DFT results

wurtzite MgSe (P63mc) / GW (G₀W₀@r²SCAN) / calculated energy gap: 4.3 eV [lab value: MgSe (zinc blende, F-43m): band gap = 4.05 eV (300 K)]
2H-CuYO2, under +2.4% shear between [11-20] and [1-100] / HSE06 / calculated minimum direct energy gap: 4.085 eV
SnHgCu2Se3Te (Cm), under biaxial strain of -1.5% in the (010) plane / r²SCAN (remark: without LO-TO splitting) / highest Γ-point phonon frequency: 226 cm⁻¹
Y6P3TeSe2 (C2/m) / LDA / density of states within about 0.4 eV of the Fermi energy: 0.352 states/eV per atom
TiWVC3 (titanium tungsten vanadium carbide) (P3m1), under biaxial strain of +0.5% in the (10-10) plane / PBEsol+DMFT / highest long-lived on-site d-electron moment in the paramagnetic (PM) phase: 0.189 μ_B / largest unscreened (instantaneous) d-shell local moment: 1.749 μ_B / mass enhancement m*/m: 1.133
B2NAs (P-4m2), at 2.5 GPa / r²SCAN (remark: without LO-TO splitting) / highest Γ-point phonon frequency: 869 cm⁻¹
ordered Hf0.5Zr1.5P (I4mm) / HSE06 / ΔHf: -1.1 eV atom⁻¹
ordered HgSn0.5Ge0.5P2 (I-4), lattice parameters set to Hg2SnSiP4 values / PET-OMat-S (machine-learned potential) (remark: without LO-TO splitting) / highest Γ-point phonon frequency: 361 cm⁻¹
Sc2ZnTiO6 (scandium zinc titanium oxide) (R-3) / HSE06 / calculated energy gap: 4.8 eV
ordered Sr0.5Ca0.5O (R-3m), under biaxial strain of -1.5% in the (11-20) plane / PBEsol (remark: without LO-TO splitting) / highest Γ-point phonon frequency: 457 cm⁻¹
strontium zinc oxide (SrZnO2) (R-3m), under biaxial strain of -2.4% in the (0001) plane / r²SCAN / strain-induced change in total energy: 6.939 meV per atom / direction-averaged in-plane stress σip (positive for tension): -2.394 GPa
intermetallic Cd3Ir2Ag (P4/mmm) / r²SCAN-L / volume per atom: 18 Å³ per atom
NaAg2ScCl6 (sodium silver scandium chloride) (R-3), [1-100] axis strained by +2%, remaining dimensions unchanged / PBEsol / static dielectric constant: 10
CdRb2F2Cl2 (I4/mmm) / HSE06 / effective mass of electrons: 0.47 m_0
YScN2 (yttrium scandium nitride) (Pmmn) / N12 / volume per atom: 13 Å³ per atom
Ca2BiNbO6 (R-3) / HLE17 / hole effective mass (harmonic mean over directions): 0.609 m_0
MgB2GeN4 (I-42m), [100] axis strained by +2.4%, remaining dimensions unchanged / MACE-MPA-0 (machine-learned potential) / strain-induced change in total energy: 4.877 meV per atom / uniaxial stress σ (positive in tension): 7.520 GPa
Ca6PtO8 (Fm-3m) / LDA (remark: doubtful: it includes the strain energy of another functional's geometry) / ΔHf: -2.9 eV atom⁻¹
NbAlCaSrO6 (F-43m) / r²SCAN+D3(BJ)-ATM / mean high-frequency relative permittivity: 4.245 / orientationally averaged refractive index in the long-wavelength limit: 2.060 / optical anisotropy Δn (ne − no): 0.000
HfSi (Fm-3m) / HSE06 (remark: doubtful: it includes the strain energy of another functional's geometry) / relative total energy (Pnma phase taken as zero): 274.6 meV per atom
intermetallic WCuAl4 (I4/mmm) / HSE06 (remark: doubtful: it includes the strain energy of another functional's geometry) / ΔHf: -0.2 eV atom⁻¹
intermetallic Fe2Pd (Fd-3m) / r²SCAN / volume per atom: 13 Å³ per atom
intermetallic SrAl2 (I4_1/amd) / r²SCAN / ρ × λ parallel to the c axis: 30.07 10⁻¹⁶ Ω m²
ZrNiAs (zirconium nickel arsenide) (P6_3/mmc) / r²SCAN / ΔHf: -1.0 eV atom⁻¹